Sb2Se2Te (R-3m, #166), 2D form, 3-layer stack
functional: HSE03
ionisation energy: 5.20 eV